| crystal | functional | breaking Si-I bond distance at the TS [Å] | imaginary frequency of the transition state (magnitude, rigid slab) [cm⁻¹] | net Bader charge of the adsorbate at the transition state [e] | E_ZPE(TS) − E_ZPE(IS) [eV] |
|---|---|---|---|---|---|
| SiI2_ads → SiI_ads + I_ads on silicon-terminated tetragonal MoSi2(112) | rev-vdW-DF2 | 2.63 | 17 | -0.27 | -0.01 |
| the reaction SiI2OCH(CH3)2* → SiIOCH(CH3)2* + I* on Si-terminated C54-TiSi2(111) | rev-vdW-DF2 | 3.23 | 25 | -0.50 | 0.00 |
| reaction SiICH2CHCH2(a) → SiCH2CHCH2(a) + I(a) on IrSi(011), Si termination, b < a < c axis convention | rev-vdW-DF2 | 3.46 | 101 | -0.09 | -0.01 |
| I dissociation step SiIOC(CH3)(CHC(CH3)(O))(ad) → SiOC(CH3)(CHC(CH3)(O))(ad) + I(ad) on the Si-terminated PtSi(011) slab (bulk cell with b < a < c) | rev-vdW-DF2 | 2.73 | 47 | -1.17 | -0.02 |